First-principles data

At the MACE-MPA-0 (machine-learned potential) level, SnGeSb₂Te₅ (Cm) shows a V/N of 34 Å³ per atom.

At the PBE level, ZnSnO₃ (C2/m) shows a V/N of 14 Å³ per atom.

At the EAM (force field) level, W₂Pt₃Au₃ (P4mm) shows a V/N of 17 Å³ per atom.

At the LDA level, LaBiPb₂ (P4/mmm) shows a V/N of 29 Å³ per atom.